formula & symmetry & case & method & Zr-B bond length (most elongated bond of this type) under a shear strain of 38.5% [Å] & Zr-B bond length (most elongated bond of this type) under a shear strain of 42% [Å] \\
\hline
ZrB2 & P6/mmm & AlB2-type structure, in shear on (11-22) along [-1-123], other stresses relaxed & r2SCAN meta-GGA & 2.968 & 3.036 \\